Computed values

[PBEsol] Rh3Ir in Pm-3m, no. 221, uniaxially strained by +3% along [001]: electronic DOS in a window of about ±0.2 eV centered on the Fermi energy = 1.275 states/eV per atom, average band velocity magnitude at EF = 5.033 10⁵ m/s, strain energy Es = 14.21 meV atom⁻¹, axial stress under uniaxial loading (tensile positive) = 11.06 GPa
[PBEsol] TiPt4Al3 in I4/mmm, no. 139: electronic DOS in a window of about ±0.2 eV centered on the Fermi energy = 0.443 states/eV per atom
[r2SCAN] Ta3AuZn2 in P4/mmm, no. 123, at the lattice parameters of Ta3CuZn2: electronic DOS in a window of about ±0.2 eV centered on the Fermi energy = 0.427 states/eV per atom
[r2SCAN] Ti2P2TeSe in Imm2: electronic DOS in a window of about ±0.2 eV centered on the Fermi energy = 0.088 states/eV per atom
[r2SCAN] CoNiSn4 in R-3m, no. 166: electronic DOS in a window of about ±0.2 eV centered on the Fermi energy = 0.338 states/eV per atom
[OFR2] β-Ti3Au: electronic DOS in a window of about ±0.2 eV centered on the Fermi energy = 0.926 states/eV per atom
[r²SCAN+rVV10+SOC] WNbCu3Al3 in P4mm: electronic DOS in a window of about ±0.2 eV centered on the Fermi energy = 0.590 states/eV per atom
[MS1] Cu2CdPbS2Se2 in Fmm2, no. 42: electronic DOS in a window of about ±0.2 eV centered on the Fermi energy = 0.214 states/eV per atom
[r2SCAN] In2GaPBi2 in P3m1: electronic DOS in a window of about ±0.2 eV centered on the Fermi energy = 0.095 states/eV per atom
[r2SCAN] PdIn4Sb in C2/m: electronic DOS in a window of about ±0.2 eV centered on the Fermi energy = 0.404 states/eV per atom
[PBEsol] In2AlNAs2 in Cm, no. 8: electronic DOS in a window of about ±0.2 eV centered on the Fermi energy = 0.033 states/eV per atom
[LDA] AuSnSb2 in Cmmm, no. 65: electronic DOS in a window of about ±0.2 eV centered on the Fermi energy = 0.462 states/eV per atom, average band velocity magnitude at EF = 9.309 10⁵ m/s
[r²SCAN+D3(BJ)-ATM] ordered Hf0.5Zr1.5Cu in P4mm, no. 99, at the lattice parameters of HfZr3Au2: electronic DOS in a window of about ±0.2 eV centered on the Fermi energy = 0.568 states/eV per atom
[r2SCAN] MgLa2Y in P4mm, no. 99: electronic DOS in a window of about ±0.2 eV centered on the Fermi energy = 1.262 states/eV per atom, average band velocity magnitude at EF = 2.898 10⁵ m/s
[PBEsol] HfGe in Cmcm, no. 63: electronic DOS in a window of about ±0.2 eV centered on the Fermi energy = 0.313 states/eV per atom, directionally averaged bare plasma frequency = 3.717 eV, ρ0λ averaged over transport directions = 21.54 10⁻¹⁶ Ω m²
[HISS] In5PAs2Sb2 in C2/m, no. 12: electronic DOS in a window of about ±0.2 eV centered on the Fermi energy = 0.340 states/eV per atom